First-principles data

DFT-r2SCAN predicts that Y3Mg3PtAl2 [P-62m] has an electron occupation of the 4d subshell per yttrium atom of 2.2, a centre of gravity of the occupied Y 4d states with respect to the Fermi energy of -1.49 eV, an electron occupation of the 5d subshell per platinum atom of 9.3, a centre of gravity of the occupied Pt 5d states with respect to the Fermi energy of -3.17 eV, an electron occupation of the 3p subshell per aluminum atom of 2.9 and a centre of gravity of the occupied Al 3p states with respect to the Fermi energy of -1.40 eV.
DFT-r2SCAN predicts that tetragonal Sc2MoGa5 [I4mm] has an electron occupation of the 3d subshell per scandium atom of 2.0, a centre of gravity of the occupied Sc 3d states with respect to the Fermi energy of -2.27 eV, an electron occupation of the 4d subshell per molybdenum atom of 5.5, a centre of gravity of the occupied Mo 4d states with respect to the Fermi energy of -2.01 eV, an electron occupation of the 4s subshell per gallium atom of 1.0 and a centre of gravity of the occupied Ga 4s states with respect to the Fermi energy of -6.93 eV.
r²SCAN+rVV10 predicts that monoclinic HfNbSe4 [C2/m] has an electron occupation of the 5d subshell per hafnium atom of 2.8, an electron occupation of the 4d subshell per niobium atom of 4.0, an electron occupation of the 4p subshell per selenium atom of 4.4 and a centre of gravity of the occupied Se 4p states with respect to the Fermi energy of -3.36 eV.
r²SCAN+U+rVV10 gives Mn3In2F8 [C2/m] an electron occupation of the 2p subshell per fluorine atom of 5.7 and a F 2p-band center vs. VBM (occupied states) of -4.92 eV.
DFT-r2SCAN predicts that orthorhombic TlMnHfS3 [Cmcm] has an electron occupation of the 3p subshell per sulfur atom of 4.7 and a centre of gravity of the occupied S 3p states with respect to the Fermi energy of -4.52 eV.
DFT-r2SCAN gives ScAu2Zn [P4/mmm] an electron occupation of the 3d subshell per scandium atom of 1.9, a centre of gravity of the occupied Sc 3d states with respect to the Fermi energy of -2.63 eV, an electron occupation of the 5d subshell per gold atom of 9.7, a centre of gravity of the occupied Au 5d states with respect to the Fermi energy of -5.14 eV, an electron occupation of the 3d subshell per zinc atom of 10 and a centre of gravity of the occupied Zn 3d states with respect to the Fermi energy of -7.80 eV.
r²SCAN+rVV10 gives VSbTe4 [C2/m] an electron occupation of the 3d subshell per vanadium atom of 3.8, a centre of gravity of the occupied V 3d states with respect to the Fermi energy of -1.48 eV, an electron occupation of the 5s subshell per antimony atom of 1.7, a centre of gravity of the occupied Sb 5s states with respect to the Fermi energy of -9.44 eV, an electron occupation of the 5p subshell per antimony atom of 2.8 and an electron occupation of the 5s subshell per tellurium atom of 1.9.
DFT-r2SCAN gives orthorhombic La3Cu3Zn8 [Immm] an electron occupation of the 5d subshell per lanthanum atom of 3.0, a centre of gravity of the occupied La 5d states with respect to the Fermi energy of -2.21 eV, an electron occupation of the 4f subshell per lanthanum atom of 0.2, a centre of gravity of the occupied La 4f states with respect to the Fermi energy of -1.49 eV, an electron occupation of the 3d subshell per copper atom of 9.8 and a centre of gravity of the occupied Cu 3d states with respect to the Fermi energy of -3.00 eV.
r²SCAN+rVV10 gives tetragonal Ag2BiCl6 [P4_2/mnm] an electron occupation of the 4d subshell per silver atom of 9.7, a centre of gravity of the occupied Ag 4d states with respect to the Fermi energy of -2.65 eV, an electron occupation of the 6s subshell per bismuth atom of 2.0, a centre of gravity of the occupied Bi 6s states with respect to the Fermi energy of -9.63 eV, an electron occupation of the 6p subshell per bismuth atom of 1.8 and an electron occupation of the 3p subshell per chlorine atom of 5.5.
DFT-r2SCAN gives orthorhombic MgCu2In2 [Pmmn] an electron occupation of the 3d subshell per copper atom of 9.8, a centre of gravity of the occupied Cu 3d states with respect to the Fermi energy of -3.46 eV, an electron occupation of the 5s subshell per indium atom of 1.3, a centre of gravity of the occupied In 5s states with respect to the Fermi energy of -5.86 eV, an electron occupation of the 5p subshell per indium atom of 2.6 and a centre of gravity of the occupied In 5p states with respect to the Fermi energy of -3.10 eV.
r²SCAN+rVV10 gives monoclinic InGa2Sb3 [Cc] an electron occupation of the 5s subshell per antimony atom of 1.4, a Sb 5s-band center vs. VBM (occupied states) of -9.58 eV, an electron occupation of the 5p subshell per antimony atom of 3.4 and a Sb 5p-band center vs. VBM (occupied states) of -2.87 eV.
r²SCAN+rVV10 predicts that triclinic BaI4 [P-1] has an electron occupation of the 5p subshell per barium atom of 6.0, a Ba 5p-band center vs. VBM (occupied states) of -12.61 eV, an electron occupation of the 5p subshell per iodine atom of 5.4 and an I 5p-band center vs. VBM (occupied states) of -1.61 eV.
DFT-r2SCAN predicts that monoclinic Pb13O10Br6 [C2/c] has an electron occupation of the 6s subshell per lead atom of 1.8, a Pb 6s-band center vs. VBM (occupied states) of -5.99 eV, an electron occupation of the 6p subshell per lead atom of 1.1, a Pb 6p-band center vs. VBM (occupied states) of -2.58 eV, an electron occupation of the 2p subshell per oxygen atom of 4.9 and an O 2p-band center vs. VBM (occupied states) of -2.29 eV.
DFT-r2SCAN gives hexagonal Ti2RhPtAl2 [P-6m2] an electron occupation of the 3d subshell per titanium atom of 2.9, a centre of gravity of the occupied Ti 3d states with respect to the Fermi energy of -1.95 eV, an electron occupation of the 4d subshell per rhodium atom of 8.4, a centre of gravity of the occupied Rh 4d states with respect to the Fermi energy of -3.01 eV, an electron occupation of the 5d subshell per platinum atom of 9.0 and a centre of gravity of the occupied Pt 5d states with respect to the Fermi energy of -4.34 eV.
DFT-r2SCAN gives cubic La3Co4Sn4 [I-43m] an electron occupation of the 5d subshell per lanthanum atom of 2.3, a centre of gravity of the occupied La 5d states with respect to the Fermi energy of -2.42 eV, an electron occupation of the 4f subshell per lanthanum atom of 0.2, a centre of gravity of the occupied La 4f states with respect to the Fermi energy of -1.46 eV, an electron occupation of the 3d subshell per cobalt atom of 7.8 and a centre of gravity of the occupied Co 3d states with respect to the Fermi energy of -2.19 eV.
DFT-r2SCAN gives tetragonal ordered LaPd2As0.5P1.5 [P-4m2] an electron occupation of the 5d subshell per lanthanum atom of 2.1, a centre of gravity of the occupied La 5d states with respect to the Fermi energy of -3.02 eV, an electron occupation of the 4f subshell per lanthanum atom of 0.2, a centre of gravity of the occupied La 4f states with respect to the Fermi energy of -2.12 eV, an electron occupation of the 4d subshell per palladium atom of 9.2 and a centre of gravity of the occupied Pd 4d states with respect to the Fermi energy of -3.81 eV.